compound	case	functional	result
gas-phase silylation Hf(N(CH3)2)3Cp + SiH4 → Hf(N(CH3)2)2(SiH3)Cp + HN(CH3)2	-	ωB97X-D3(BJ)	Hf–N interatomic distance for the bond that reacts in the first reactant 2.05 Å; Mayer bond order of the reacting Hf-N bond in the first reactant 1.04; Hirshfeld partial charge on the Hf atom of the first reactant 0.63 e; H–Si bond length (reacting bond, second reactant) 1.48 Å; Mayer bond order of the second reactant's reacting hydrogen–silicon bond 0.96
the gas-phase ligand exchange Hf(CH3O)4 + SiH3N(CH3)2 → Hf(N(CH3)2)(CH3O)3 + SiH3OCH3	-	ωB97X-D3(BJ)	distance between the newly bonded Hf and N atoms in the first product 2.04 Å; Mayer bond order between the newly bonded Hf and N atoms in the first product 0.99; first product's Hirshfeld charge on hafnium 0.83 e; Si-O distance (new bond, second product) 1.65 Å; second-product Mayer bond order for the newly created Si–O bond 1.13; charge on the silicon centre in the second product by Hirshfeld partitioning 0.38 e
reactant complex of the gas-phase ligand exchange Hf(N(CH3)2)4 + SiH2I2 → Hf(N(CH3)2)3I + SiH2IN(CH3)2	singlet	ωB97X-D3(BJ)	scissile Hf–N bond distance 2.26 Å; Mayer bond order of the reaction's scissile Hf–N bond 0.52; scissile Si–I bond distance 2.59 Å; Mayer bond order of the reaction's scissile Si–I bond 0.92; Hf–I distance (bond formed in the reaction) 4.78 Å; Hf-I Mayer bond order (bond formed by the reaction) 0.03